First-principles data

We ran r2SCAN+D3(BJ) on HfS₂I₂ (space group P-1) and found that its electron effective mass is 1.68 mₑ.
When AgLaSrSe₃ (space group C2/m) (under biaxial strain of +1.5% in the (010) plane, other dimensions fixed) is calculated with DFT-PBEsol, the energy relative to the unstrained structure is 3.796 meV/atom and the avg. in-plane stress (+ = tension) is 1.479 GPa.
When MoNb₂Ge₂ (space group P4/mbm) is calculated with PET-OMAD-S (machine-learned potential), the C44 is 112.5 GPa, the Poisson's ratio νH in the Hill approximation is 0.288, the longitudinal sound velocity vl (polycrystalline) is 5.865 km s⁻¹, the polycrystalline transverse sound velocity is 3.198 km s⁻¹ and the θD^el is 422.3 K.
When PtSnS₄ (space group P3m1) is calculated with rev-vdW-DF2, the directional harmonic mean hole mass ⟨1/mh*⟩⁻¹ is 1.071 mₑ, the polycrystalline shear modulus in the Voigt-Reuss-Hill approximation is 25.79 GPa, the E_VRH is 64.58 GPa, the C11 is 153.3 GPa and the C12 is 44.07 GPa.
When Ga₅N₃O₃ (space group Pmm2) (at the lattice parameters of Al₅N₃O₃) is calculated with DFT-PBEsol, the computed band-gap energy is 1.81 eV.
When PbMoHf₂ (space group P4/mmm) is calculated with HSE12s, the density of electronic states g(E) within roughly 0.2 eV on either side of the Fermi level is 0.323 states/eV per atom and the mean Fermi speed is 5.498 10⁵ m/s.
We ran DFT-PBEsol on Co₂Np (space group Fd-3m) (under biaxial strain of +2.25% in the (001) plane, other dimensions fixed) and found that its computed band-gap energy is 0.00 eV.
When ordered Cd₀.₅Zn₀.₅Te (space group P-4m2) (+3% uniaxial deformation along [110], cell otherwise fixed) is calculated with hybrid DFT (HSE06), the mean nearest-neighbour (NN) spacing is 2.745 Å, the distance from cadmium to the closest atom in its first coordination shell is 2.849 Å and the distance from Cd to its farthest first-shell neighbor is 2.849 Å.
When ordered CdS₀.₂₅Se₀.₇₅ (space group Pmm2) (at the lattice parameters of Hg₄SSe₃) is calculated with evGW0@r2SCAN, the computed band-gap energy is 1.56 eV.
When Ru₂IrSc (space group P4/mmm) is calculated with MACE-MPA-0 (machine-learned potential), the cell volume per atom is 15.2 Å³/atom.
We ran r2SCAN+D3(BJ) on Zr₃S₂Se₄ (space group P3m1) and found that its electron effective mass is 0.56 mₑ.
We ran DFT (r2SCAN) on VNa₂CsSe₄ (space group I-42m) and found that its directional harmonic mean hole mass ⟨1/mh*⟩⁻¹ is 1.177 mₑ.
When Co₇Ti₃ (space group C2/m) (under an applied pressure of 10 GPa) is calculated with DFT-PBEsol, the computed band-gap energy is 0.00 eV.
We ran hybrid DFT (HSE06) on ordered In₀.₅Ga₀.₅Te (space group I222) (under an applied pressure of 1 GPa) and found that its computed band-gap energy is 0.28 eV.
We ran HSE06@PBE on a sheet of GeSb2Te4 (remark: doubtful: the k-points may have missed a band edge, or a crossing of bands) and found that its EA is 4.43 eV.
We ran revTPSS on Al₆Cu₃Pt (space group P3m1) (under biaxial strain of +2.4% in the (0001) plane, other dimensions fixed) and found that its density of electronic states g(E) within roughly 0.2 eV on either side of the Fermi level is 0.289 states/eV per atom.